1. HCOOH(ads) → CHOH(ads) + O(ads) on Mo(110) at an O precoverage of 6.2 nm⁻², periodic surface cell of 1.12 square nanometres: RPBE//rev-vdW-DF2 (remark: not checked against measurements; the layer rearranges into a higher form than its reference, and a lower one may exist) reaction energy at infinite separation of the adsorbed species -0.83 eV
2. ferroelectric Pca2_1 ZrO2(001) film sandwiched between W(110) electrodes under short-circuit conditions, film thickness 6 cation planes, BCC W electrodes strained to the film, sharp interfaces, single domain, cubic fluorite reference for P: TASK on r2SCAN+rVV10 geometries (remark: not checked against measurements; the film is so thin that its interfaces distort its middle) out-of-plane electric field in the film (negative when opposite to the polarization) 1.5 MV/cm
3. gaseous GeH4, from the crystal with space group P212121, 4 formula units per primitive cell: rev-vdW-DF2 molecular dipole moment 0.00 D, minimum harmonic wave number 792 cm⁻¹
4. gas-phase reaction SnCl3(NMe2) → SnCl3 + NMe2: PBE0-D3(BJ) d_reactant(Sn-N), leaving ligand 1.996 Å, Σ(Wiberg-Mayer bond orders) to the leaving ligand 0.83, relaxed stretching force constant of the bond being broken 269 N/m, Bader charge of the leaving ligand in the reactant -0.42 e, De (frozen fragment geometries) 244 kJ/mol
5. Ru(0001) (clean surface), reaction [C5H5N]* + Ru(chd)(CO)3 → [C5H5N]Ru(chd)(CO)2* + CO (Ru(chd)(CO)3 = tricarbonyl(1,3-cyclohexadiene)ruthenium) at a full inhibitor layer of pyridine (bound by pyridine → pyridine*; 2.5 per nm²), cell footprint 1.57 nm², gas pressure set to 10 Pa: transition-state theory on r2SCAN+rVV10 (remark: not checked against measurements; with estimated vibrations) log10 of the forward prefactor in s⁻¹ at 250 °C, with the adsorbed state as the initial state 10.2, lg(k/s⁻¹) for the reaction starting from the adsorbed state, 250 °C -4.4
6. oxygen vacancy with incorporated nitrogen near the interface between amorphous Al2O3 and the amorphous InGaZnO4 beneath it, z = 1.5 Å into amorphous InGaZnO4, with z = 0 at interface 1: r2SCAN (remark: one site in one model; a nearby site is lower; a lower state of another sort isn't counted; a lower structure may be missing; not checked against measurements) energy released on binding a free N atom, with the defect in charge state +2 both before and after 2.60 eV, nitrogen binding energy (positive when bound, relative to the free atom) for a midgap Fermi level in amorphous InGaZnO4 2.60 eV
7. an extra H atom in amorphous WSi2, mean over cells, no tunneling: RPBE + harmonic transition-state theory on rescaled r2SCAN geometries and vibrations (remark: not checked against measurements; a cell of the glass isn't fully settled; the chain of hops may not join up in DFT; for H in metallic glasses such barriers are mostly above the measured ones; a learned potential made the glass; may be off by several orders of magnitude) decimal logarithm of diffusivity D in m²·s⁻¹ at T = 25 °C -23.0, decimal logarithm of diffusivity D in m²·s⁻¹ at T = 100 °C -19.7, decimal logarithm of diffusivity D in m²·s⁻¹ at T = 400 °C -13.8
8. the gas-phase dissociative ionization e⁻ + GeH(OMe)2 → GeH(OMe)⁺ + OCH3 + 2 e⁻: CCSD(T)//ωB97X-D3(BJ) (remark: not checked against measurements) thermochemical onset at 0 K 11.00 eV
9. hydroxylated anatase TiO2 (001) facet with 4.7 singly coordinated OH groups per nm², O atom (in C9H21O6Ti; bonded to C and Ti; accepting an H bond from O; one of 3 alike) of the adsorbed product of the step O-Ti(OiPr)3* + O3 → O-Ti(OiPr)2(OCMe2-OOOH)* (earlier: Ti(OiPr)4 binds at O-H and loses OiPr as iPrOH), surface coverage 0.78 nm⁻²: PBEsol ΔSCF on r2SCAN+rVV10 geometries (remark: not checked against measurements; the real surface's full reconstruction is left out; the product may have lower forms) core-level O 1s binding-energy shift (relative to O bonded to C and Ti in gaseous Ti(OiPr)4) -0.28 eV
10. HfSiO4 in the amorphous state, reaction Hf-O + HCl → Hf-Cl + H-O of one molecule with one Hf-O bond, site-averaged over 2 representative bonds: PBE0-D3(BJ) on r2SCAN+rVV10 geometries (remark: barely checked against measurements; a learned potential made the glass; probably about 0.2 eV too low, to judge by coupled cluster on molecules; the search is unsure in glasses with a metal; many such bonds gave no path; the molecule may have easier ways to react; at some sites the attacked bond doesn't fully break) reaction barrier measured from the free molecule and the empty glass 0.75 eV
11. amorphous InGaZnO4 surface bearing 6.9 OH groups per nm², reaction O-H* + O-SiH2(NHtBu)* → (O)2SiH2* + tBuNH2 (later ligand exchange; following O-H* + SiH2(NHtBu)2 → O-SiH2(NHtBu)* + tBuNH2; the grafted Si is bonded to one O of the surface), 1.16 nm² simulation cell: rev-vdW-DF2//r2SCAN+rVV10 (remark: r2SCAN+rVV10 missed its lab check on barriers; may be largely strain; one patch of a glass that a learned potential made; other bonds change too; the saddle covers only part of the step) energetic span of the reaction path, desorption included (largest rise from any state to a later one) 1.17 eV
12. intermediate in the aqueous cleavage of the Si-B bond of SiH2(OH)-BH3⁻ (a cluster model of boron-doped silicon) by HF, 3 further explicit waters, etchant at 1 mol/L, direct path with no adduct; at this point: with the bond whole: ωB97M-V/SMD//B3LYP-D4 Wiberg bond order between the central Si and the leaving B 0.35, IAO net charge q(Si) of the central atom 1.25 e, charge of the departing B atom in the intrinsic atomic orbital basis -0.36 e
13. interstitial H near the interface of amorphous Al2O3 on amorphous In3GaZn2O8, 0.5 Å into the amorphous In3GaZn2O8 from interface 1, bonded to 1 O at charge +1, bonded to 1 Ga + 1 Zn at charge -1: HSE06 (remark: one site in one model; a metastable level; this method missed its lab check) (0/-1) charge transition level above the a-In3GaZn2O8 VBM 1.99 eV, trap depth below the conduction band of amorphous In3GaZn2O8, 0/-1 transition 0.28 eV, (0/-1) charge transition level above the a-Al2O3 VBM 1.81 eV, trap depth below the conduction band of amorphous Al2O3, 0/-1 transition 3.62 eV
14. amorphous In-Ga-Zn-O (In:Ga:Zn = 3:1:2), In atom (neighbours O at 2.08, 2.13, 2.27, 2.29 and 2.32 Å; H at 1.95 Å; nearest metal Zn at 3.18 Å; 1.95 Å from the defect) at an O vacancy holding one H (charge +1; as H on metal; the missing O was bonded to 4 In; nearest metals In at 2.1 Å, In at 2.3 Å, In at 2.3 Å, In at 2.5 Å and Ga at 3.5 Å): HSE06 ΔSCF on r2SCAN geometries (remark: not checked against measurements; a learned potential made the glass; without the cell's charged background, about 0.2 eV higher per unit of positive charge) In 3d core-level shift (CLS) from the mean In binding energy in the pristine film 0.26 eV
15. an isolated pair of neutral C and Tc atoms, lowest electronic state found, spin-unrestricted: scalar-relativistic r2SCAN difference between the numbers of majority- and minority-spin electrons at 0.45 Å 1, difference between the numbers of majority- and minority-spin electrons at 0.5 Å 1, difference between the numbers of majority- and minority-spin electrons at 0.6 Å 1, difference between the numbers of majority- and minority-spin electrons at 0.7 Å 1, difference between the numbers of majority- and minority-spin electrons at 0.8 Å 1, difference between the numbers of majority- and minority-spin electrons at 0.9 Å 1
16. a-SiO2 with an OH site density of 4.1 sites/nm², reaction C3H9OSi* + H* → C3H10OSi at a full inhibitor layer of (diethylamino)trimethylsilane (bound by SiMe3(NEt2) + H* → SiC3H9* + C4H11N; 2.8 per nm²), 1.45 nm² periodic slab model: transition-state theory on r2SCAN+rVV10 (remark: this method missed its lab check on layers' densities and losses; a lower path may exist; an unconfirmed saddle; one patch of a glass that a learned potential made; the loss may only thin the layer; the slab has a lower form; with estimated vibrations) common logarithm of the net per-site reaction rate in s⁻¹ at 150 °C, competition from other reactions ignored -5.5, common logarithm of the net per-site reaction rate in s⁻¹ at 250 °C, competition from other reactions ignored -1.4, common logarithm of the net per-site reaction rate in s⁻¹ at 350 °C, competition from other reactions ignored 1.1, common logarithm of the net per-site reaction rate in s⁻¹ at 450 °C, competition from other reactions ignored 2.8
17. Re_Mo point defect in 1L Janus MoSSe (2H), free-standing: HSE06 equilibrium charge state at midgap 1 e, largest stable q (signed) 1 e, lower end of the range of stable charges 0.00 e
18. a-HfO2 with an OH site density of 6.7 sites/nm², reaction O-H* + HfCp2Cl2 → O-Hf(C5H5)Cl2* + CpH (HfCp2Cl2 = dichlorobis(cyclopentadienyl)hafnium) at a full inhibitor layer of acetic acid (bound by AcOH + OH* → C2H3O2* + H2O; 6.7 per nm²), less one molecule per cell,, cell footprint 1.19 nm², gas pressure set to 10 Pa: transition-state theory on ωB97M-V//r2SCAN+rVV10 (remark: not checked against measurements; a surface atom is drawn up, over an unknown barrier; from a constrained structure, not a true saddle; one patch of a glass that a learned potential made; the true top may be higher; with estimated vibrations) activation energy of the reaction from the adsorbed state, from the local Arrhenius slope at 250 °C 1.42 eV, lg(k/s⁻¹) for the reaction starting from the adsorbed state, 250 °C -2.0, log10(k_−1/s⁻¹) for the reverse step at 250 °C -2.8, base-10 logarithm of the reactive sticking coefficient, 250 °C -12.3
19. Rh_3 cluster on the bare CoSi2(111) surface, Si-Co-Si trilayer termination, lowest-energy isomer located, incl. any surface reaction: r2SCAN+rVV10 (remark: it reacts with the surface, and a lower structure may well be missing) shortest Rh-Rh bond length in the cluster 2.45 Å, min. distance to a surface silicon atom 2.23 Å, sum of the Bader charges of the cluster atoms -1.79 e, ms of the cluster (Hirshfeld, net) 0.0 Bohr magnetons, metal–support adhesion energy of the whole cluster, with the free cluster held in its adsorbed shape (positive if bound) 13.19 eV
20. dissociation of SbHBr⁻ into SbBr and H⁻ in the gas phase: ωB97M-V//ωB97X-D3(BJ) (remark: not checked against measurements) energy change on dissociation at 0 K 3.45 eV
21. monoclinic zirconium(IV) oxide (P21/c), La dopant on a Zr site (La_Zr), charge +1, spin 1, about C1 symmetry, nucleus: La with 7 O at 2.32 to 2.42 Å, part of the defect, 2.35 Å from the atom with the most spin: r2SCAN on HSE06 geometries (remark: a lower, rearranged state exists; the isotropic part lacks core polarization) isotropic hyperfine constant a_iso of ¹³⁹La 101 MHz, b(¹³⁹La) (A∥ = a_iso + 2b) -17.9 MHz
22. aqueous conversion of [Mn(NO3)(H2O)5]⁺ (octahedral, sextet, ligand bound by 1 O) to [Mn(NO3)(H2O)4]⁺ (octahedral, sextet, ligand bound by 2 O), balanced by liquid water; ligand, in any protonation state: nitrate: PBE0-D3(BJ)/SMD//B3LYP-D4 with no outer waters (remark: not checked against measurements) standard Gibbs energy change at 25 °C -0.5 kJ/mol
23. carbon (C) (Fd-3m), In on a lattice site (In_C): r2SCAN distance between In and its nearest neighbor C in the +1 charge state 1.90 Å, In dopant offset from the lattice site at q = +1 0.02 Å, distance between In and its nearest neighbor C in the 0 charge state 1.88 Å, In dopant offset from the lattice site at q = 0 0.02 Å, distance between In and its nearest neighbor C in the -1 charge state 1.89 Å, In dopant offset from the lattice site at q = -1 0.01 Å
24. amorphous Si3N4 with 4.3 NH2 and 4.3 NH per 100 Å² of surface, reaction [C5H7O2]* + Ru(cymene)(chd) → [C5H7O2]Ru(cymene)* + chd (Ru(cymene)(chd) = (1,3-cyclohexadiene)(p-cymene)ruthenium) at a full inhibitor layer of acetylacetone (enol) (bound by Hacac + NH2* → C5H7O2* + NH3; 3.4 per nm²), less one molecule per cell,, cell footprint 1.16 nm², gas pressure set to 10 Pa: transition-state theory on HSE06-D3(BJ)//r2SCAN+rVV10 (remark: not checked against measurements; crowded by its periodic images; from a constrained structure, not a true saddle; its edge-sharing tetrahedra may be unusually reactive; one patch of a glass that a learned potential made; the products lie above the transition state; the slab has a lower form; with estimated vibrations) activation energy of the reaction from the adsorbed state, from the local Arrhenius slope at 250 °C 2.87 eV, lg(k/s⁻¹) for the reaction starting from the adsorbed state, 250 °C -13.5